First-principles data

At the PBEsol level, the La-Zn-Pb compound La5ZnPb3 (P6_3/mcm) ((0001) plane strained biaxially by -0.8%) shows a density of states within about 0.4 eV of the Fermi energy of 1.134 states/eV per atom, an energy difference ΔE with respect to the unstrained lattice of 1.712 meV per atom and an average in-plane normal stress (+ tensile, − compressive) of -1.014 GPa.

According to PBEsol, In3Al3P5Sb (P3m1) (+3% equibiaxial strain in (10-10), other strain components zero) has a density of states within about 0.4 eV of the Fermi energy of 0.117 states/eV per atom, an energy difference ΔE with respect to the unstrained lattice of 20.21 meV per atom and an average in-plane normal stress (+ tensile, − compressive) of 4.239 GPa.

According to HSE06+D3(BJ), V2Sn3Se10 (vanadium tin selenide) (P-3m1) (at 4 GPa) has a density of states within about 0.4 eV of the Fermi energy of 0.212 states/eV per atom, a spin polarisation in the vicinity of the Fermi level of 85.88 % and a largest atomic spin magnetic moment of 1.368 μ_B.

According to r2SCAN, Hf4ZrTi3O4 (Cm) (+0.8% biaxial strain in the (010) plane) has a density of states within about 0.4 eV of the Fermi energy of 0.314 states/eV per atom, an energy difference ΔE with respect to the unstrained lattice of 2.067 meV per atom and an average in-plane normal stress (+ tensile, − compressive) of 3.023 GPa.

At the HSE06 level, the Rh-Co-Ni-Ga compound RhCo3Ni2Ga6 (I4/mmm) ((110) plane strained biaxially by -3%) shows a density of states within about 0.4 eV of the Fermi energy of 0.205 states/eV per atom, a spin polarisation in the vicinity of the Fermi level of 6.18 % and a largest atomic spin magnetic moment of 1.560 μ_B.

According to BLYP, the Nb-W compound NbW (I4_1/amd) has a density of states within about 0.4 eV of the Fermi energy of 0.698 states/eV per atom.

At the r2SCAN-L level, Ta3GaC2 (tantalum gallium carbide) (P6_3/mmc) shows a density of states within about 0.4 eV of the Fermi energy of 0.220 states/eV per atom.

At the PBEsol level, the Sc-Hf-Fe compound ScHf2Fe9 (R-3m) ((0001) plane strained biaxially by +1.5%) shows a density of states within about 0.4 eV of the Fermi energy of 1.045 states/eV per atom, a spin polarisation in the vicinity of the Fermi level of -6.10 %, a largest atomic spin magnetic moment of 1.897 μ_B and an average in-plane normal stress (+ tensile, − compressive) of 4.255 GPa.

At the TASK level, VW3Se8 (vanadium tungsten selenide) (Pmm2) ((010) plane strained biaxially by -1.5%) shows a density of states within about 0.4 eV of the Fermi energy of 0.248 states/eV per atom.

According to vdW-DF3-opt1, the Ta-Cr compound Ta11Cr (Cmmm) has a density of states within about 0.4 eV of the Fermi energy of 1.274 states/eV per atom.

At the HSE12s level, the Ni-Al compound Ni5Al6 (Immm) shows a density of states within about 0.4 eV of the Fermi energy of 0.293 states/eV per atom.

According to r2SCAN, the Mg-Ag-Ga compound Mg5Ag6Ga (Immm) has a density of states within about 0.4 eV of the Fermi energy of 0.255 states/eV per atom, a G_VRH of 29.25 GPa, a Young's modulus E in the Hill approximation of 77.54 GPa, a Poisson's ratio from the Hill-averaged bulk and shear moduli of 0.325, a polycrystalline longitudinal sound velocity of 4.149 km/s and an aggregate shear-wave velocity V_S of 2.111 km/s.

According to r2SCAN, HfZrTi2V2Ru2 (P-4m2) has a density of states within about 0.4 eV of the Fermi energy of 0.657 states/eV per atom and a largest atomic spin magnetic moment of 2.320 μ_B.

According to OFR2, Ba3RuFe2S9 (barium ruthenium iron sulfide) (P-3m1) has a density of states within about 0.4 eV of the Fermi energy of 0.730 states/eV per atom, a spin polarisation in the vicinity of the Fermi level of -32.15 % and a largest atomic spin magnetic moment of 2.897 μ_B.

According to r2SCAN+D3(BJ), Hf2TiO5 (Cmc21) (at 8 GPa) (remark: doubtful: the cells may differ in a second way, such as a distortion that only some of them made, so their differences needn't come from the stated change) has a density of states within about 0.4 eV of the Fermi energy of 0.261 states/eV per atom, a spin polarisation in the vicinity of the Fermi level of 52.52 % and a largest atomic spin magnetic moment of 1.131 μ_B.

At the PBEsol level, Si3GeSn2 (P3m1) ((0001) plane strained biaxially by -1%) shows a density of states within about 0.4 eV of the Fermi energy of 0.181 states/eV per atom, an energy difference ΔE with respect to the unstrained lattice of 2.446 meV per atom and an average in-plane normal stress (+ tensile, − compressive) of -1.465 GPa.